Calculated properties

Formula; System; Method; Remark; log K for binding at 25 °C
the aqueous equilibrium [Ga(H2O)6]³⁺ + CHO2⁻ ⇌ [Ga(CHO2)(H2O)5]²⁺ + H2O; ligand, in any protonation state: formate; LC-ωPBE-D3(BJ)/SMD//B3LYP-D4 with no outer waters; "the same calculation in ωB97M-V/SMD missed its lab check; the method's mean absolute error on like measurements is 8.8 log units"; 12.4